Calculated properties

* 2H-aluminum nitride, substitutional Re on the Al site (Re(Al)), charge +3, spin 1/2, about Cs symmetry, nucleus: N with 1 Re at 1.89 Å and 3 Al at 2.01 to 2.02 Å, 1.89 Å from the atom with the most spin: PBEsol on HSE06 geometries a_iso(¹⁴N) -1.32 MHz, dipolar hyperfine coupling T of ¹⁴N (A∥ = A_iso + 2T) 4.39 MHz, e²Qq/h (¹⁴N) -1.06 MHz, Voronoi spin population of the atom 0.086 electrons